Compound, Symmetry, Case, Method, Remark, Result
SrIrZn2, R3m, "Mn substituting for Ir, 1 in 8", hybrid DFT (HSE06), -, density of states within about 0.4 eV of the Fermi level 0.386 states/eV per atom; spin polarisation near the Fermi level 1.21 %; net spin moment of the cell 4.264 μB; largest spin moment on one atom 4.437 μB
rhombohedral Dy2AuAl6Si4, R-3m, -, DFT (r2SCAN), not the ground state, density of states within about 0.4 eV of the Fermi level 0.619 states/eV per atom; spin polarisation near the Fermi level -69.43 %; largest spin moment on one atom 4.584 μB
rhombohedral BiSbSeTe2, R-3m, "freestanding sheet, 3-layer stack", rVV10, doubtful, electron affinity 4.8 eV
tetragonal MgZr2Rh(110) surface, P4mm, t_film = 4.6 Å, PET-OMAD-S (machine-learned potential), -, surface energy 1.4 J/m²
trigonal Ba2Au6Ge3, P31m, "Au_i⁰ defect, 33 atoms per supercell", DFT (r2SCAN), -, largest shift of a host atom 0.187 Å
monoclinic Ba2Bi2S5(100) surface, C2/m, t_film = 11.8 Å, HISS+SOC, -, ionization potential 4.1 eV
ordered Mg0.5Hg0.5S, -, "(010)-oriented film, thickness ≈ 9 Å, indices referred to the ordered cell, Cd substituted for the outermost Hg", HISS+SOC, -, calculated smallest direct gap 2.784 eV
orthorhombic Cs2PdS2(110) surface, Cmc2_1, t_film = 10.6 Å, hybrid DFT (HSE06), -, calculated band gap 1.3 eV